Calculated properties

- Li2AgPSe4 (I-42m): DFT-HSE06 formation energy from the elements -0.66 eV/atom
- B5N4P (Imm2), neutral B vacancy (next to 3 N), 70-atom cell, from the pure elements: PET-MAD-S 1.6+D3(BJ) (machine-learned potential) (remark: doubtful: the cell isn't fully relaxed) formation enthalpy 3.60 eV
- HfTiNbN3 (P3m1), S at the N position (next to 3 Hf and 3 Nb), 1/27 substitution: AM05 (remark: doubtful: the result may have an error that comes from the set-up or the analysis) average DOS within approximately ±0.4 eV of the Fermi level 0.408 states/eV per atom
- Nb2S5 (C2/c): DFT-r2SCAN hole conductivity effective mass (directional harmonic mean) 0.550 m0
- ScZr2Bi (Cmcm), (001) surface plane, d_slab = 8.5 Å: DFT-PBEsol calculated energy gap 0.00 eV
- Hf3Zr2S6Se4 (P3m1): SCAN+rVV10 calculated widest gap in the density of states around E_F 0.481 eV, calculated occupied-unoccupied gap 0.481 eV
- MgYPt2 (Fm-3m), (110) surface plane, d_slab = 7.0 Å: DFT-PBEsol (remark: doubtful) average DOS within approximately ±0.2 eV of the Fermi level 0.296 states/eV per atom
- Pt3Cu4 (C2/m): DFT-r2SCAN cell parameter a 11.10 Å, b-axis length 2.731 Å, unit-cell edge length c 6.483 Å, mass per unit volume 15.04 g/cc, mean nearest-neighbour (NN) spacing 2.573 Å, lattice angle β of the conventional cell 109.4 deg
- Ta6Ru7 (R-3m), (10-11) surface plane, d_slab = 13.1 Å: DFT-r2SCAN mean nearest-neighbour (NN) spacing 2.583 Å, distance between the top and bottom atomic planes of the slab 12.63 Å, separation of the closest pair of atoms 2.456 Å
- Mg4CuIn (C2/c), (001) surface plane, d_slab = 9.9 Å: DFT-r2SCAN average DOS within approximately ±0.2 eV of the Fermi level 0.399 states/eV per atom
- Mg2AgGaSe2S2 (Fmm2): r2SCAN+rVV10 V/N 23.4 Å³/atom
- cesium dibromoiodide (R-3m), (11-20) surface plane, d_slab = 9.6 Å: MACE-MPA-0 (machine-learned potential) surface energy 0.08 J/m²
- In2AlAs2Sb (Cm), (010) surface plane, d_slab = 6.5 Å: DFT-HSE06 calculated smallest direct gap 1.304 eV
- HfRh2Zn (Fm-3m), neutral H interstitial, 32-atom cell: DFT-PBEsol average DOS within approximately ±0.4 eV of the Fermi level 0.334 states/eV per atom
- Ca5ZnO6 (C2/m), (010) surface, 14.9 Å film: SevenNet-0 (machine-learned potential) surface energy 1.22 J/m²
- CsCl-type ruthenium aluminide, Sc at the Ru position, 1/16 substitution: r2SCAN+SOC substitution energy 0.40 eV
- CaAu4Ag2 (I4/mmm): DFT-PBEsol C33 190.2 GPa, C44 16.33 GPa, VRH Poisson's ratio 0.389, longitudinal acoustic velocity (polycrystalline average) 3.368 km/s, polycrystalline transverse sound velocity 1.433 km/s, Debye temperature (elastic) 180.9 K
- CaZnAs (C2/m), (010) surface plane, d_slab = 4.2 Å: DFT (LDA) (remark: doubtful: it includes the strain energy of another functional's geometry) surface energy 0.80 J/m²
- Ta4InC2P (P-6m2), Nb at the Ta position (site 1 of 2), 1/16 substitution: DFT-r2SCAN substitution energy -0.20 eV
- MgTe (F-43m), P substituting for Mg, 1 in 16: r2SCAN+D3(BJ)-ATM M_tot per cell 1 μ_B, maximum local spin moment 0.482 μ_B
- Hf3S3Se2Te (P3m1), Cl substituting for Te, 1 in 4: vdW-DF-cx (remark: doubtful: it includes the strain energy of another functional's geometry) substitution energy -1.68 eV
- Ga7N2P3As2 (P1), neutral native N interstitial, 28-atom simulation cell, with respect to the elemental phases: DFT-PBEsol formation enthalpy 1.80 eV
- UV2O6 (P-31m), (11-20) surface plane, d_slab = 9.9 Å: DFT-r2SCAN ionisation energy 4.84 eV
- Ba2LaRu6Sb6 (Fmmm): TM average DOS within approximately ±0.4 eV of the Fermi level 0.491 states/eV per atom